Computed values

Na$_{2}$SrUBr$_{8}$ in P2/m, #10 / r²SCAN+U / sizes of spin moments (with spin-orbit coupling, U): 1.84 μB / net spin moment (with spin-orbit coupling): 1.90 μB per formula unit